{"formula": "trigonal AlGeO₃", "sg": "P3̄1m, trigonal", "case": "(101̄0) surface, 4.2 Å thick", "xc": "vdW-DF", "ionization energy [eV]": 6.68}